DFT results

r²SCAN+rVV10 run on Zr2Sc7N6(2-1-12) slab (P-31m) finished: electron work function = 2.7 eV
r2SCAN run on AlAu2Ir2Ti2 (Immm) finished: K_0 = 208 GPa